Simulation summary

Crystal	System	Functional	Remark	Thermodynamic transition level ε(+1/0) relative to the valence band maximum of amorphous InGa<sub>3</sub>Zn<sub>2</sub>O<sub>8</sub> [eV]
oxygen vacancy (V_O) close to the interface between amorphous Al<sub>2</sub>O<sub>3</sub> and amorphous InGa<sub>3</sub>Zn<sub>2</sub>O<sub>8</sub>	4.9 Å into the amorphous InGa3Zn2O8 from interface 1, at a site bonded to 1 Ga + 1 In + 1 Zn	TASK	one site in one model; a metastable level in HSE06; the glass itself may hold the carrier; the same calculation in HSE06 missed its lab check	1.96